HSE06 on r2SCAN geometries predicts that an O atom (bonded to 1 In and 2 Ga at 1.88 to 2.21 Å) in amorphous In-Ga-Zn-O (In:Ga:Zn = 2:3:1) (melt-quench model no. 6, without defects) (remark: such values missed their lab check; a learned potential made the glass) has an electric quadrupole coupling constant C_Q of the O-17 nucleus of 4.71 MHz.
DFT (PBEsol) predicts that the band of the antisymmetric C-H stretch of CH3 bonded to C (2 modes per cell) at the reacting site after the step N-H* + Si(nPr)(OMe)3 → N-Si(nPr)(OMe)2* + MeOH on NH2/NH-terminated β-Si3N4(0001) (6.0 NH2 nm⁻², 6.0 NH nm⁻²) (in-plane cell area of 1.5 nm²) (remark: such values missed their lab check in r2SCAN+rVV10; the product may have lower forms) has an ω_harm (intensity-weighted mean) of 3013 1/cm.
DFT (r2SCAN) predicts that H at the Σ3 (111)[1-10] symmetric tilt grain boundary in bcc Ta (one solute atom per 0.76 nm²) (remark: this method missed its lab check) has a ΔE_seg for the lowest-energy segregation site, bulk Ta interstitial reference (negative = attractive) of -0.06 eV.
HSE06-D3(BJ)//r2SCAN+rVV10 gives the etch step (*NH)Si(CH3)3 + HF(g) + H2O(g) → *NH2 + H2O(g) + SiF(CH3)3(g) (HF breaking the last Si-N back bond, with H2O as the proton's relay) on single-silanol-terminated (101) surface of α-cristobalite SiO2 with a hydroxyl density of 4.9 nm⁻² (simulation cell of 1.63 nm²) (remark: not checked against measurements; a proton is already shared or passed in the adsorbed state) a total adsorption energy of the two co-adsorbed reactants (negative for exothermic adsorption) of -1.49 eV.
DFT (PBEsol) predicts that the point defect Ga_{i} in aluminum arsenide (at the lowest point of the migration energy curve) (remark: not checked against measurements) has a trace of the relaxation volume tensor for q = +1, EF at the VBM of 14.7 Å3 and a relaxation volume ΔV_rel of the +1 charge state, Fermi energy at the conduction band edge of 11.0 Å3.
G0W0@ωB97X-D3(BJ)//ωB97X-D3(BJ) predicts that gaseous Al(OAc)2 (name: bis(acetato)aluminium) (remark: not checked against measurements) has an ionisation energy of occupied level 13, counted from the highest, degenerate levels grouped of 18.8 eV, an ionisation energy of occupied level 14, counted from the highest, degenerate levels grouped of 19.3 eV, an ionisation energy of occupied level 15, counted from the highest, degenerate levels grouped of 24.7 eV, an ionisation energy of occupied level 16, counted from the highest, degenerate levels grouped of 30.7 eV and an ionisation energy of occupied level 17, counted from the highest, degenerate levels grouped of 34.1 eV.
hybrid DFT (HSE06) predicts that the point defect Ta_{Zn} in ordered Mg0.5Zn0.5Se [#115] (alloy with ordered site occupancies) has a most positive thermodynamically stable charge state of 3 e and a lowest stable defect charge state of 0.00 e.
hybrid DFT (HSE06) predicts that CH on S's site in free-standing monolayer 1T-ZrS2 (remark: such values missed their lab check) has a (+/-) defect level above the top of the valence band of 0.97 eV, a (+/-) defect level below the bottom of the conduction band of 1.09 eV and an ε(+1/-1) − E_vac of -6.14 eV.
r2SCAN+rVV10 gives one NH3 molecule in amorphous SiOₓ with x = 1.5 (modelled as Si44O66) (at one cell's lowest site, centred 2.47 Å from the nearest atom of the undisturbed glass, closest contact N to Si 2.18 Å, at rest) (remark: the glass is a bond-switching model) a guest harm. vib. freq. (highest, glass fixed) of 3520 1/cm, a 2nd highest harmonic frequency from the guest-only partial Hessian of 3510 1/cm, an ω_harm of the guest (3rd highest mode, fixed host) of 3400 1/cm, a harmonic vibrational frequency of the guest's 4th highest mode with the glass atoms frozen of 1630 1/cm, a harmonic vibrational frequency of the guest's 5th highest mode with the glass atoms frozen of 1620 1/cm and a harmonic vibrational frequency of the guest's 6th highest mode with the glass atoms frozen of 1260 1/cm.
r2SCAN ΔSCF on r2SCAN+rVV10 geometries gives a surface Ag atom (bonded to 9 Ag, and to Ti of the adsorbate; 0.1 Å below the adsorbate-free surface's top heavy atom) beside the adsorbed product of the step TiCl4 → TiCl3* + Cl* on clean Ag(111) (at a coverage of 0.87/nm²) (remark: its lab check passed, but had no case like this; the product may have lower forms) an Ag 3d5/2 BE (vs. EF, one-point calibration to experiment) of 368.39 eV, an Ag 3d5/2 CLS relative to the substrate component of 0.08 eV, an Ag 3d5/2 XPS shift due to initial-state effects, measured from the substrate's own peak of 0.26 eV and a core-hole screening contribution to the Ag 3d5/2 BE shift relative to the substrate signal of -0.18 eV.
PBE0-D3(BJ)/SMD//B3LYP-D4 predicts that Si-N bond cleavage in Si(NH2)(OH)2-N(SiH3)2 (silicon nitride cluster model) by HO2⁻ in water, O-O bond of HO2⁻ retained (with 3 extra explicit water molecules and 1 M etchant, via an associative route) (remark: this method missed its lab check; the change with temperature is unreliable; ωB97M-V's Si-N barriers are far below those from measured etch rates) has a log10 of the reaction rate per bond in 1/s from the Eyring equation at 80 °C with 1 M etchant of 2.7.
r2SCAN-D4/SMD//B3LYP-D4 predicts that the aqueous cleavage of the Si-Si bond of SiHF-Si on an edge of a ten-atom cage cut from silicon and capped with H, as on a (100) face (a cluster model of silicon) by OH⁻ with N(CH3)4⁺ (3 further explicit waters, etchant at 1 mol/L, its parts already together, associative path) (remark: this method missed its lab check) has a Gibbs energy change ΔG for forming the prereaction complex from the separated reactants at 25 °C of 24.2 kJ mol⁻¹, a Gibbs free energy of the first intermediate (adduct) relative to the separated reactants at 25 °C of -20.5 kJ mol⁻¹, a ΔG(separated reactants → Int2) at 25 °C, with the bond cleaved and a new substituent on the central atom of -27.8 kJ mol⁻¹, a ΔG(separated reactants → H-transfer TS3) at 25 °C of -32.8 kJ mol⁻¹ and a ΔG of the product complex vs. separated reactants (25 °C) of -99.7 kJ mol⁻¹.
r2SCAN ΔSCF predicts that Au on Si's site next to Te on Si's site in diamond cubic Si [Fd-3m] (charge -1, atom: Si with 3 Si at 2.32 to 2.33 Å and 1 Au at 2.34 Å, 2.3 Å from the defect) (remark: such values missed their lab check; one k-point can split like atoms by about 0.3 eV; the frozen core may make Si's shifts 10 to 20% too large) has a change in silicon 2p binding energy from its perfect-crystal value of -1.05 eV, a Si 2p BE shift due to initial-state effects, relative to the perfect lattice of -1.01 eV and a final-state relaxation contribution to the Si 2p BE shift from the perfect-lattice value of -0.04 eV.
HSE06 on r2SCAN geometries predicts that Cu on Zn's site at the threading screw (c-type) dislocation in ZnO [P63mc] (Burgers vector [0001], line along [0001], lowest core structure found, one defect per 10.4 Å of line) (remark: the same calculation in r2SCAN missed its lab check in Si) has a dislocation binding energy of the defect with charge 0, positive if attractive of 1.23 eV and a dislocation binding energy of the defect with charge +1, positive if attractive of 2.12 eV.
a mean-field microkinetic model on rev-vdW-DF2 (worse than guessing on published processes) gives ABC-type thermal Ir ALD on Ir(100) (A = Ir(cod)Cp, B = O2, C = H2) (doses: 10 Pa for 2 s then 100 Pa for 10 s then 100 Pa for 10 s, with 5 s purges, cod: 1,5-cyclooctadiene) (remark: this model missed its lab check; the model has no sink for the precursor's carbon, so any that stays limits growth; no growth of Ir, with solid C favoured; that may be false, as this functional puts deposition too far uphill) a net number of Ir atoms deposited per unit area per cycle at 100 °C of 0.00 atoms/nm².
hybrid DFT (HSE06) predicts that the point defect Ti_{Al} in ordered Ga0.75Al0.25P [#215] (alloy with ordered site occupancies) (remark: this method missed its lab check on levels) has a 300 K emission peak width (FWHM) for capture of a CBM electron by the +1 charge state of 0.23 eV.
optB88-vdW//rev-vdW-DF2 predicts that *N2O → *N2 + *O on Mo(110) predosed with oxygen to 10.7 atoms nm⁻² (in-plane cell area 1.12 nm²) (remark: the same calculation in rev-vdW-DF2 missed its lab check on clean surfaces' barriers; the layer has a lower arrangement that the search missed; the layer rearranges into a higher form than its reference, and a lower one may exist) has an Ea,rev (from separately adsorbed products) of 3.26 eV and a TS energy vs. gas-phase reactant of -1.52 eV.
hybrid DFT (HSE06) predicts that Be on Si's site next to interstitial F in 4H-SiC [P63mc] (4H polytype, charge 0, spin 1/2, on the hexagonal site of Si, about Cs symmetry, nucleus: Si with 4 C at 1.84 to 1.89 Å, 1.84 Å from the atom with the most spin) has a Voronoi spin population of the atom of 0.010 electrons, a l = 0 projected spin population in the atom's PAW sphere of -0.003 electrons, a l = 1 component of the spin population in the atom's PAW sphere of -0.007 electrons and a d-projected spin magnetization within the atom's PAW sphere of 0.013 electrons.
LAK ΔSCF on r2SCAN geometries predicts that an O atom (neighbours Zn at 1.98 Å (which has 5 O), Zn at 2.08 Å (6 O), In at 2.14 Å (5 O), In at 2.18 Å (5 O)) in amorphous In-Ga-Zn-O (In:Ga:Zn = 3:1:1) (melt-quench model no. 8, without defects) (remark: not checked against measurements; a learned potential made the glass) has an O 1s binding energy relative to the average for oxygen in the defect-free film of -0.33 eV.
RPBE on rescaled rev-vdW-DF2 geometries gives Ga_Ru in Ru(10-11) (site depth 0.3 Å) (remark: the same calculation in rev-vdW-DF2 missed its lab check on pure metals) an E_form(Ga_Ru) with respect to GaH3(g) − 3/2 H2(g) and solid Ru of -2.46 eV and an impurity segregation energy, E(this site) − E(same site type 4.4 Å deep) of -1.26 eV.
HSE06 ΔSCF on r2SCAN+rVV10 geometries predicts that a surface Hf atom (bonded to 5 O and H, and to C of the adsorbate; 0.8 Å below the adsorbate-free surface's top heavy atom) beside intact adsorbed ZnEt2 on clean (001)-oriented monoclinic HfO2 surface (at a coverage of 0.95/nm²) (remark: its lab check passed, but had no case like this; the surface is metastable, as it has a lower form; less sure for a transition metal in a compound) has a Hf 4f7/2 CLS relative to the substrate component of 0.27 eV.
ωB97X-D3(BJ) predicts that gaseous Ti(OH)2I2 has a dipole moment of 0.66 D.
ωB97M-V/SMD//B3LYP-D4 gives the aqueous cleavage of the Si-H bond of SiH(CH3)2-H (a cluster model of hydrogen-rich SiC or SiCO) by HF2⁻ (3 further explicit waters, etchant at 1 mol/L, direct path with no adduct) (remark: this method missed its lab check) a Gibbs energy change ΔG for forming the prereaction complex from the separated reactants at 25 °C of 29.9 kJ mol⁻¹, a transition-state Gibbs energy with respect to the separated reactants at 25 °C (Si-F bond forming, Si-H bond breaking, hydrogen transfer) of 83.7 kJ mol⁻¹ and a ΔG of the product complex vs. separated reactants (25 °C) of -50.0 kJ mol⁻¹.
LC-ωPBE predicts that the •Ga≡N3 defect near the HfO2/GaN(0001) interface (0.7 Å into the GaN from interface 1, the Ga face, (0001), of GaN against HfO2, total charge 0, reaction: Ga• + NH3 → Ga-NH2 + H) (remark: one path at one site in one model; the released atom ends up bonded, not free; an end point may not be fully relaxed; may include a change elsewhere in the stack; the products have a lower arrangement; the end differs between HSE06 and r2SCAN; not checked against measurements) has a FS energy referenced to the separated reactants, neutral dangling bond and gas-phase NH3 of -0.04 eV.
RPBE on r2SCAN geometries predicts that Ga migration by the vacancy mechanism in WSi2 [I4/mmm] (on Si's site, paired with a vacancy of Si, rich limits set by the pure elements or spontaneous vacancies, ignoring other compounds) (remark: the same calculation in r2SCAN missed its lab check; may not be converged with the cell's size; diffusion in real samples may be far faster) has an activation energy of diffusion with equilibrium vacancies, W-rich of 2.12 eV and an activation energy of diffusion with equilibrium vacancies, Si-rich of 2.57 eV.
DFT-LDA gives monoclinic (P21/c) Hf0.75Zr0.25O2 with Si on 3.12% of the cation sites (stress-free, one quasi-random Hf23Zr8SiO64 cell) (remark: not checked against measurements) an E − E_Pca2_1 of -45.6 meV per formula unit.
DFT (r2SCAN) gives a Zn atom (bonded to 4 O; 3.93 Å from the defect) at an O vacancy holding one H (charge +1; as H on metal; the missing O was bonded to 1 Ga and 2 Zn; nearest metals Zn at 1.8 Å, Ga at 1.8 Å, Ga at 2.8 Å, Zn at 2.9 Å and Zn at 3.4 Å) in amorphous In-Ga-Zn-O (In:Ga:Zn = 1:3:6) (remark: such values missed their lab check; a learned potential made the glass) a nuclear quadrupole coupling constant C_Q of ⁶⁷Zn of -24.4 MHz and an asymmetry parameter η of the electric field gradient tensor of 0.73.
DFT (r2SCAN) gives an O atom (bonded to 1 Ga and 2 Zn; 2.51 Å from the defect) at interstitial H (charge -1; as a hydroxyl; nearest metals Zn at 2.5 Å, Zn at 2.6 Å, Ga at 2.7 Å, Zn at 2.7 Å and Ga at 2.7 Å) in amorphous Ga-Zn oxide (Ga:Zn = 1:2) (remark: such values missed their lab check; a learned potential made the glass; metals trap two of the electrons, and in HSE06 such forms are almost never as stable as charge +1; includes a lasting rearrangement of the glass) an electric quadrupole coupling constant C_Q of the O-17 nucleus of 4.50 MHz and an asymmetry parameter η of the electric field gradient tensor of 0.25.
TASK on r2SCAN geometries predicts that 4H-SiC (P63mc) with Mn on 1.56% of the Si sites (7.6×10²⁰ cm⁻³) (periodic array of neutral dopants, site beside 4 C (quasi-cubic), at the undoped r2SCAN lattice, site symmetry 3m, no spin-orbit coupling) (remark: not checked against measurements; another form is close in energy, and other methods may prefer it) has an atom-projected weight of Mn at the conduction band edge EC of 12 % and a CBM spin splitting (minority − majority) of -0.119 eV.
PBEsol on HSE06 geometries gives Pt on Al's site in wurtzite AlN [P63mc] (charge 0, spin 3/2, about C3v symmetry, nucleus: N with 4 Al at 1.89 to 1.91 Å, 3.11 Å from the atom with the most spin) a ¹⁴N isotropic hyperfine coupling constant of 2.18 MHz, a dipolar hyperfine coupling T of ¹⁴N (A∥ = A_iso + 2T) of 0.50 MHz, an e²Qq/h (¹⁴N) of 0.06 MHz and a Voronoi spin population of the atom of 0.034 electrons.
DFT (r2SCAN) predicts that an In atom (bonded to 6 O; 3.64 Å from the defect) at an O vacancy holding one H (charge -1; as H on metal; the missing O was bonded to 4 Zn; nearest metals Zn at 1.9 Å, Zn at 1.9 Å, Zn at 2.0 Å, Zn at 2.5 Å and In at 3.0 Å) in a-InZnO (In:Zn = 1:5) (remark: not checked against measurements; a learned potential made the glass; it may ionize in a larger cell; metals trap two of the electrons, and in HSE06 such forms are almost never as stable as charge +1; without the cell's charged background, about 0.2 eV higher per unit of positive charge; with the core hole its sign may differ) has an initial-state In 1s core-level binding energy shift relative to the In average in the defect-free film of -0.51 eV and a change in the atom's initial-state In 1s binding energy on introducing the defect of -0.23 eV.
r2SCAN molecular dynamics predicts that a recoil event initiated on the nitrogen sublattice of boron nitride (hexagonal BN structure, bonded to 3 B, 192-atom cell at 0 K, at r2SCAN+rVV10's lattice, kicked about 3° off [10-10], 57° from pointing at a bonded neighbour, on a line that passes 0.1 Å from the B atom 2.9 Å ahead, one trajectory after a recoil of 32.6 eV) has a recoil atom kinetic energy after 27.13 fs of 1.67 eV, a recoil atom kinetic energy after 38.39 fs of 0.43 eV, a recoil atom kinetic energy after 58.36 fs of 0.60 eV, a recoil atom kinetic energy after 88.23 fs of 0.66 eV, a recoil atom kinetic energy after 131.4 fs of 0.04 eV and a recoil atom kinetic energy after 195.87 fs of 0.12 eV.